First-principles data

Crystal & Symmetry & Case & Method & Remark & Formation energy [eV] \\
\hline
parkerite-type Bi₂Ni₃Se₂ & - & neutral missing bismuth atom (site 1 of 2), 28-atom cell, from the pure elements & PET-OMat-S (machine-learned potential) & - & 0.55 \\
Al₂CuO₄ spinel & - & neutral missing oxygen atom, 28-atom cell, from the pure elements & PBEsol & - & 3.35 \\
La5Ru3Al2 & I213 & neutral La vacancy (16-fold site), 40-atom cell, from the pure elements & HSE06 & doubtful: it includes the strain energy of another functional's geometry & 3.13 \\
HfZrCr4 & F-43m & neutral Zr-on-Hf antisite, 24-atom cell, from the pure elements & MS2 & doubtful: it includes the strain energy of another functional's geometry & 0.19 \\
AuTa₄C₂P & #187 & neutral gold-on-tantalum antisite defect (site 1 of 2), 32-atom cell, from the pure elements & PBEsol & - & 5.57 \\
Sn₂Ag & #139 & neutral carbon interstitial, 27-atom cell, Ag-rich & PET-OMat-S (machine-learned potential) & - & 3.27 \\
Nb₃Te₅ & #1 & neutral missing niobium atom (site 2 of 6), 32-atom cell, Te-rich & LDA & doubtful: it includes the strain energy of another functional's geometry & -1.12 \\
AlPtLaSi₂ & #107 & neutral native lanthanum interstitial, 45-atom cell, from the pure elements & PBEsol & - & 4.27 \\
Al₃Ga₂In₃N₈ & #35 & neutral hydrogen interstitial, 32-atom cell, from the pure elements & PBEsol & - & 1.45 \\
tetragonal NbSrO₃ & - & neutral missing oxygen atom (4-fold site), 40-atom cell, from the pure elements & SevenNet-l3i5 (machine-learned potential) & - & 5.91 \\
Zn₃AgAu₁₂ & #123 & neutral missing gold atom (site 3 of 5), 32-atom cell, from the pure elements & LDA & doubtful: it includes the strain energy of another functional's geometry & 1.60 \\
Ti2PdAl8 & P4/mmm & neutral Al vacancy (site 1 of 3), 44-atom cell, from the pure elements & TM & doubtful: it includes the strain energy of another functional's geometry & 1.59 \\
Ge₇Si₂C₃ & #8 & neutral missing germanium atom (site 1 of 7), 36-atom cell, from the pure elements & PBEsol & - & 0.72 \\
ScYO₃ & #146 & neutral missing scandium atom (site 2 of 2), 30-atom cell, from the pure elements & SevenNet-l3i5 (machine-learned potential) & - & 11.59 \\
CoYSi & #129 & neutral missing yttrium atom, 24-atom cell, from the pure elements & PET-OMat-S (machine-learned potential) & - & 2.91 \\
Al₂Ga₄Ca₃ & #12 & neutral aluminum-on-calcium antisite defect (13-fold site), 27-atom cell, from the pure elements & HSE06 & doubtful: it includes the strain energy of another functional's geometry & 1.92 \\
HfAg₂RbCsSe₄ & #3 & neutral hafnium-on-silver antisite defect (site 2 of 2), 36-atom cell, from the pure elements & SevenNet-l3i5+D3(BJ) (machine-learned potential) & - & -1.00 \\
SrClBr & #129 & neutral missing chlorine atom, 24-atom cell, from the pure elements & PBEsol & - & 4.51 \\
YSc2AlC & P4/mmm & neutral Y vacancy, 30-atom cell, from the pure elements & r2SCAN & - & 4.83 \\
SiSn & #69 & neutral missing silicon atom, 32-atom cell, Sn-rich & BEEF-vdW & doubtful: it includes the strain energy of another functional's geometry & 0.75 \\
Bi₃Y₈SbTe₄ & #166 & neutral boron interstitial, 32-atom cell, from the pure elements & LDA & doubtful: it includes the strain energy of another functional's geometry & 2.31 \\
SrLaCu2As2 & P-3m1 & neutral Sr-on-La antisite, 24-atom cell, from the pure elements & r²SCAN+SOC & doubtful: it includes the strain energy of another functional's geometry & 0.64 \\
AgIrMoW & #25 & neutral molybdenum-on-tungsten antisite defect (next to 6 Ag, 2 Ir and 4 W), 32-atom cell, from the pure elements & r2SCAN & - & -0.31 \\
CaRh2Ge2 & P4/nmm & neutral Rh vacancy (5-fold site), 30-atom cell, from the pure elements & LAK & doubtful: it includes the strain energy of another functional's geometry & 1.14 \\